DFT results

| Formula | Symmetry | Case | Functional | Mg vacancy migration barrier from a machine-learned potential [eV] | Activation energy for magnesium migration in all three dimensions by the vacancy mechanism, from a machine-learned interatomic potential [eV] |
|---|---|---|---|---|---|
| cubic magnesium dioxide (MgO2) | Pa-3 | ion: Mg, by: vacancy | the learned potential PET-MAD (on structures that it relaxed and DFT didn't) | 1.75 | 1.75 |
| kotoite-type trimagnesium diborate | - | ion: Mg, by: vacancy | the learned potential PET-MAD (on structures that it relaxed and DFT didn't) | 1.45 | 1.64 |